DFT results

| crystal | symmetry | system | method | remark | calculated band gap [eV] | experiment |
|---|---|---|---|---|---|---|
| C8H6Te2 | P2_1/c, No. 14 | - | PBE0 | - | 3.35 | - |
| FeMn2Si2 | Immm, No. 71 | lattice parameters set to FeTi2Si2 values | TM | - | 0.00 | - |
| Ca2Pd2TeSeO12 | C2, No. 5 | - | HSE03 | - | 3.29 | - |
| Ti4Mo3 | Cm, No. 8 | - | HSE06 | - | 0.00 | - |
| CsCl-type barium monoxide | Pm-3m, No. 221 | - | WC | - | 1.80 | BaO (Fm-3m): band gap = 4.2 eV (single crystal) |
| Hg7Se5Te2 | R3m, No. 160 | -0.75% equibiaxial strain in (0001) | r²SCAN | - | 0.00 | - |
| InVO4 | Cmcm | at 10 GPa | HSE06 | - | 4.79 | - |
| TlFeCl6 | R-3 | spins 120° spiral | PBEsol | - | 0.36 | - |
| RbSeO4F | P-1, No. 2 | lattice parameters set to RbSO4F values | M08-SO | - | 9.09 | - |
| CdCo3V4O12 | Im-3, No. 204 | - | r²SCAN | - | 0.00 | - |
| MgCu2-type YbPt2 | - | - | HSE06 | 4f levels left out | 0.00 | - |
| MgW5Se8 | F-43m, No. 216 | - | HSE06 | - | 0.61 | - |
| Pb5MgSe3Te3 | P3m1 | -4.5% biaxial strain in the (11-20) plane, other dimensions held | PBEsol | - | 0.00 | - |
| NiAl2S4 | C2/m, No. 12 | lattice parameters set to NiCr2S4 values | HSE06 | - | 0.00 | - |
| PbSiP2 | I-42d, No. 122 | lattice parameters set to CdSiP2 values | HSE06 | - | 0.00 | - |
| Tl2SeCl4Br2 | I4/mmm | +3% biaxial strain in the (001) plane, other dimensions held | DSH | - | 3.73 | - |
| mercuric selenide | I-43m, No. 217 | - | HSE06 | doubtful | 0.33 | HgSe (F-43m): band gap = 0.0 eV (zero-gap material) |
| Zr4PSe5 | C2/m, No. 12 | - | HSE06 | - | 0.00 | - |
| Cu3FeS4 | I-42m, No. 121 | - | HSE06 | - | 0.00 | - |
| WNb2Cr2N5 | Imm2, No. 44 | - | HSE12 | - | 0.00 | - |
| C6H3I3 | P2_12_12_1, No. 19 | P = 6 GPa | HSE06+D3 | - | 3.48 | - |
| Hf5Os4Co | P4/mmm, No. 123 | +1.5% equibiaxial strain in (001) | HSE06 | - | 0.00 | - |
| Ag3GeF7 | R3m, No. 160 | under uniaxial strain of -3% in the [11-20] direction | HSE06 | - | 2.60 | - |
| Bi2S3 | P31c | +0.8% biaxial strain in the (0001) plane | HSE06 | - | 1.79 | unstrained Bi2S3 (Pnma): band gap = 1.27 eV |
| HfZrNi2Si4 | P4mm | - | PBEsol+DMFT | - | 0.00 | - |
| CaPt6B2 | P6/mmm, No. 191 | P = 4.5 GPa | rMS-RPBEl | - | 0.00 | - |
| La4AgZn2Al | C2/m, No. 12 | ordered R-3m structure | HSE12s | - | 0.00 | - |
| RbHgNO3Cl2 | P63/mmc | on the lattice of CsHgNO3Cl2 | r²SCAN | - | 3.38 | - |
| Ca5Tl4Sn | P4/mmm, No. 123 | - | AM05 | - | 0.00 | - |
| C5H5NS3 | P-1, No. 2 | - | HISS | - | 2.47 | - |
| Ga8P7Sb | I-42m, No. 121 | -0.8% equibiaxial strain in (001) | HSE06 | - | 1.84 | - |
| Si4H8N2S2 | C2/c, No. 15 | under biaxial strain of -3% in the (100) plane, other dimensions fixed | DD-r2SCANH | - | 5.60 | - |